DFT results

According to r2SCAN+U, As₂CuFe₂H₂O₁₀ in P1̄ has a total magnetic moment per atom of 0.00 μ_B/atom.
According to DFT (r2SCAN), Sc5Zr in Amm2 has a total magnetic moment per atom of 0.04 μ_B/atom.
At the DFT (r2SCAN) level, Ag₂Ca₅Sr₂ in Cmce shows a total magnetic moment per atom of 0.07 μ_B/atom.
At the DFT (r2SCAN) level, RhSiV in Pnma shows a total magnetic moment per atom of 0.00 μ_B/atom.